First-principles data

crystal, case, functional, remark, result
a-Si3N4 with 4.3 F/nm² and 4.3 NH/nm², "C atom (bonded to 3 H and O) of intact adsorbed MeOH, coverage 0.86 per nm²", r2SCAN on r2SCAN+rVV10 geometries, "one small patch, and a learned potential made the glass; the surface is metastable, as it has a lower form", "Bader atomic charge q(C) in the electronic ground state 0.47 e; Q_Bader of C (final state, incl. core-hole charge) -0.61 e; Bader electrons gained by the adsorbate upon core-hole creation (overestimates the charge transfer) 0.15"
amorphous HfO2 with 6.7 F per nm², "C atom (bonded to 3 H and C; 0.5 Å above the adsorbate-free surface's top heavy atom) of intact adsorbed AlEt3, coverage 0.84 per nm²", r2SCAN on r2SCAN+rVV10 geometries, "one small patch, and a learned potential made the glass; the surface is metastable, as it has a lower form", "Bader atomic charge q(C) in the electronic ground state 0.05 e; Q_Bader of C (final state, incl. core-hole charge) -1.07 e; Bader electrons gained by the adsorbate upon core-hole creation (overestimates the charge transfer) 0.10"
O(2×2)/Ru(0001) surface with hcp-site O at 1/4 ML coverage, "C atom (bonded to 4 C; one of 2 alike) of intact adsorbed 2,2,6,6-tetramethyl-3,5-heptanedione (enol), coverage 0.57 per nm²", r2SCAN on r2SCAN+rVV10 geometries, -, "Bader atomic charge q(C) in the electronic ground state 0.10 e; Q_Bader of C (final state, incl. core-hole charge) -1.00 e; Bader electrons gained by the adsorbate upon core-hole creation (overestimates the charge transfer) 0.45; spread of initial-state C 1s binding-energy shifts over like sites (maximum minus minimum) 0.10 eV"